DFT results

Compound & Space group & Case & experimental value & Theory & Remark & Result \\
\hline
NdCo4Ga & P6/mmm & (10-10)-oriented surface & - & r2SCAN & - & surface energy σ 1.6 J/m2 \\
AgZn2InTe4 & I-4 & - & - & an optimally tuned hybrid (PBE-based) & - & tuned short-range Hartree–Fock exchange fraction 32.1 %; mean-square spread of the Wannier orbital chosen for optimal tuning 3.38 Å² \\
GeTeS & #14 & - & - & r2SCAN+rVV10 & - & elastic shear modulus 11 GPa; Young's modulus E 28 GPa \\
Y$_{16}$Mo$_{15}$O$_{48}$Te & #2 & - & - & HSE06 & - & calculated band gap 1.3 eV \\
BaHgO2 & R-3m & - & - & HSE06+D3 & - & formation energy -1.7 eV per atom \\
BeSiAsP & Cc & - & - & r2SCANh & - & calculated direct band gap 1.80 eV; calculated electronic band gap E$_{g}$ with SOC included 1.75 eV; D$_{calc}$ 3.36 g/cm^3; E$_{hull}$ (compound itself excluded from the hull) 4 meV/atom \\
Ba$_{12}$CaAu$_{7}$ & #148 & (11$\bar{2}$0) surface & - & RPBE & on (11−20), next to Au and Ba & E$_{a}$(H$_{2}$(g) dissociative adsorption, RPBE) 0.58 eV; E$_{TS}$ for H$_{2}$ dissociation in RPBE 0.58 eV \\
forsterite (Mg$_{2}$SiO$_{4}$) & - & (100) surface & - & r2SCAN & - & ionisation energy 5.8 eV \\
Sn$_{3}$WO$_{6}$ & #148 & - & - & HSE06 & - & calculated band gap 1.1 eV \\
Tl$_{2}$Cu$_{2}$GeSe$_{4}$ & #72 & - & - & the study of doping limits (r2SCAN+rVV10, against HSE06's band edges) & - & p-type pinning energy relative to the VBM 0.04 eV; n-type doping limit (E$_{CBM}$ − E$_{F}$) -0.05 eV \\
Te$_{2}$O$_{5}$ & #4 & H$_\text{i}$ center & - & the study of a defect in DD-RSH-CAM (with r2SCAN+rVV10's lattice and size correction) & - & E$_{A}$ − E$_{VBM}$ of the defect (DD-RSH-CAM) 3.10 eV; DD-RSH-CAM depth of the defect's deepest level from the nearer band edge 1.48 eV; depth of the hydrogen interstitial donor level below the conduction band edge, from DD-RSH-CAM 1.48 eV; DD-RSH-CAM formation energy of H_i⁺ at the VBM referenced to H$_{2}$ gas -2.87 eV \\
double perovskite Ba2MgWO6 & Fm-3m & - & - & DD-RSH-CAM with spin-orbit coupling & - & calculated excess of the smallest direct bandgap over the fundamental bandgap at the DD-RSH-CAM level 0.06 eV \\
ScZrAs2 & I41/amd & - & - & r2SCAN & - & D$_{calc}$ 5.84 g/cm^3; E$_{hull}$ (compound itself excluded from the hull) 12 meV/atom; cohesive energy per atom 5.32 eV per atom; density of states at the Fermi level 0.40 per eV per atom \\
Li$_{3}$YNi$_{8}$ & #160 & (01$\bar{1}$2) surface & - & r2SCAN & - & surface energy σ 1.6 J/m2 \\
LiVP$_{2}$Se$_{6}$ & #5 & - & - & r2SCAN+rVV10 & the magnetic order is undecided & max. atomic moment 1.80 Bohr magnetons; saturation magnetization 0.10 T; energy change from FM to the most stable non-FM ordering 0.0 meV per magnetic atom \\
Fe$_{3}$In$_{2}$ & #166 & - & - & r2SCAN & - & max. atomic moment 2.70 Bohr magnetons; saturation magnetization 1.07 T; absolute spin polarisation at the Fermi level 47 %; energy change from FM to the most stable non-FM ordering 13 meV per magnetic atom \\
K2AsH & Cmcm & (111) surface & - & r2SCAN & - & ionisation energy 2.8 eV \\
LuAlO3 & Pnma & - & density 8.34 g/cm³ (perovskite, single crystal) & r2SCAN+rVV10 & - & D$_{calc}$ 8.39 g/cm^3; E$_{hull}$ (compound itself excluded from the hull) -8 meV/atom; cohesive energy per atom 7.04 eV per atom \\
Bi$_{3}$Cd$_{5}$O$_{12}$ & #148 & - & - & r2SCAN & - & net magnetic moment μ 0.0 Bohr magnetons per atom \\
Zr$_{5}$Si$_{4}$ & #62 & - & - & r2SCAN & - & bulk modulus B 138 GPa \\
NiIn$_{7}$V$_{8}$O$_{32}$ & #12 & - & - & r2SCAN & - & formation energy -2.2 eV per atom \\
Ba$_{4}$Cu$_{2}$Sc$_{2}$O$_{9}$ & #47 & - & - & r2SCAN & the magnetic order is undecided & net magnetic moment μ 0.0 Bohr magnetons per atom \\
CdZn$_{2}$Se$_{3}$ & #9 & - & - & G0W0 with spin-orbit coupling & - & calculated band gap 2.1 eV \\
SmSb3Se6 & P21/m & - & - & r2SCAN+rVV10 & - & elastic shear modulus 15 GPa; Young's modulus E 38 GPa \\